Simulation summary

GeSb$_{2}$Se$_{4}$, nanosheet by rev-vdW-DF2 => lattice parameter a 3.991 Å, mean nearest-neighbor separation 2.785 Å, vertical height h between the lowest and highest atoms 10.52 Å
WSTe, nanosheet, double layer, interlayer rotation 180°, S at the W top site by PBE+D3(BJ) => lattice parameter a 3.324 Å, mean nearest-neighbor separation 2.525 Å, vertical height h between the lowest and highest atoms 9.892 Å, interlayer separation d (center to center) 6.481 Å
ordered GeSe$_{0.5}$S$_{0.5}$ (Pmc2$_{1}$) by rev-vdW-DF2 => lattice parameter a 3.789 Å, lattice parameter b 4.353 Å, unit-cell parameter c 10.82 Å, density ρ 4.768 g/cm3, mean nearest-neighbor separation 2.486 Å, average distance from Ge to its 3 nearest neighbors 2.533 Å
MoTe$_{2}$, nanosheet, parallel-stacked bilayer, Te on top of Te by rev-vdW-DF2 => lattice parameter a 3.544 Å, mean nearest-neighbor separation 2.736 Å, vertical height h between the lowest and highest atoms 11.46 Å, interlayer separation d (center to center) 7.830 Å
ordered Ga$_{0.5}$Al$_{0.5}$As (P3m1) by PBEsol => lattice parameter a 3.997 Å, unit-cell parameter c 6.578 Å, density ρ 4.499 g/cm3, mean nearest-neighbor separation 2.451 Å, average distance from As to its 4 nearest neighbors 2.454 Å
Pt2STe, sheet, two layers, parallel, S over Pt by PBE+D3(BJ) => lattice parameter a 3.743 Å, mean nearest-neighbor separation 2.466 Å, vertical height h between the lowest and highest atoms 10.80 Å, interlayer separation d (center to center) 6.845 Å
VS$_{2}$, nanosheet by PBE+D3(BJ) => lattice parameter a 3.141 Å, mean nearest-neighbor separation 2.349 Å, vertical height h between the lowest and highest atoms 2.988 Å
GeBiSbS$_{4}$, nanosheet, bilayer, one layer rotated by 180°, S over deeper-lying S by rev-vdW-DF2 => lattice parameter a 3.897 Å, mean nearest-neighbor separation 2.679 Å, vertical height h between the lowest and highest atoms 22.92 Å, interlayer separation d (center to center) 12.84 Å
PbSrPI, nanosheet by rev-vdW-DF2 => lattice parameter a 4.276 Å, mean nearest-neighbor separation 2.993 Å, vertical height h between the lowest and highest atoms 5.301 Å
Pd$_{2}$Co$_{2}$Si$_{3}$Ge (Pm) by PBE => lattice parameter a 5.451 Å, lattice parameter b 3.311 Å, unit-cell parameter c 6.100 Å, density ρ 7.355 g/cm3, mean nearest-neighbor separation 2.349 Å, conventional unit-cell parameter β 90.11 deg
ordered NbAs$_{0.25}$P$_{0.75}$ (Cm) by PBE => lattice parameter a 11.99 Å, lattice parameter b 3.360 Å, unit-cell parameter c 6.788 Å, density ρ 6.832 g/cm3, mean nearest-neighbor separation 2.551 Å, conventional unit-cell parameter β 106.4 deg
CaSrNCl (R3m) by PBE => lattice parameter a 3.783 Å, unit-cell parameter c 20.66 Å, density ρ 3.446 g/cm3, mean nearest-neighbor separation 2.644 Å, average distance from Sr to its 3 nearest neighbors 2.582 Å
Zn$_{3}$S$_{2}$Se (R3) by PBEsol => lattice parameter a 6.665 Å, unit-cell parameter c 18.96 Å, density ρ 4.633 g/cm3, mean nearest-neighbor separation 2.339 Å, average distance from Zn to its 4 nearest neighbors 2.362 Å
VSSe, sheet, two layers, turned 180°, Se over V by PBE+D3(BJ) => lattice parameter a 3.223 Å, mean nearest-neighbor separation 2.386 Å, vertical height h between the lowest and highest atoms 9.005 Å, interlayer separation d (center to center) 5.941 Å
Bi$_{2}$SeTe$_{2}$, nanosheet by rev-vdW-DF2 => lattice parameter a 4.307 Å, mean nearest-neighbor separation 3.033 Å, vertical height h between the lowest and highest atoms 7.470 Å
Sb$_{2}$Se$_{2}$Te, nanosheet by PBE+D3(BJ) => lattice parameter a 4.082 Å, mean nearest-neighbor separation 2.904 Å, vertical height h between the lowest and highest atoms 6.984 Å